Computed values

Crystal & Symmetry & Case & Theory & Result \\
\hline
CaSn$_2$Te$_3$ & Cmmm, no. 65 & neutral Ca monovacancy (V$_{Ca}$) & DFT (r2SCAN) & change of the net moment by a vacancy 0.00 μB \\
Ca$_6$NiCu$_5$As$_6$ & P$\bar{6}$2m, no. 189 & (11$\bar{2}$2) face & DFT (r2SCAN) & adsorption energy of whole CH4 in r2SCAN -0.18 eV \\
Mg3Ni5Pt & P6322 & - & DFT (r2SCAN) & density 7.71 g/cm³; energy above competing phases 32 meV/atom; cohesive energy 4.07 eV/atom; states at Fermi level 0.71 per eV per atom \\
TlAgCd$_2$Se$_2$S$_2$ & Fmm2, no. 42 & - & DFT (r2SCAN) & density 5.80 g/cm³; energy above competing phases 28 meV/atom; cohesive energy 2.75 eV/atom \\
Tl2HfO3 & Cmcm & - & DFT (PBEsol) & theoretical band gap 1.94 eV \\
CsSn15Te15I & P1 & - & r²SCAN+rVV10 & shear modulus 17 GPa; Young's modulus 44 GPa \\
NaBa$_3$BiO$_6$ & R$\bar{3}$c, no. 167 & - & DFT (PBEsol) & density 6.59 g/cm³; energy above competing phases -106 meV/atom \\
Sc$_{37}$Si$_{30}$S$_7$ & Immm, no. 71 & - & DFT (r2SCAN) & volume 18.2 Å³/atom \\